DFT results

[r²SCAN+rVV10] film of cubic LaH₂ (111) on hexagonal La (0001): work of separation = 1.34 J/m², shortest distance across = 2.39 Å, contact potential = -0.635 eV
[r²SCAN+rVV10] film of cubic Al (100) on orthorhombic Nb₃B₄ (001): work of separation = 4.00 J/m², shortest distance across = 2.50 Å, contact potential = 0.398 eV
[r²SCAN+rVV10] film of orthorhombic CrB₄ (100) on orthorhombic PdGe (101): work of separation = 3.51 J/m², shortest distance across = 2.12 Å, contact potential = -0.976 eV
[r²SCAN+rVV10] Fm-3m Al(111) on Pm-3m ThRh3(111), fit 2: work of separation = 4.23 J/m², shortest distance across = 2.48 Å, contact potential = 0.244 eV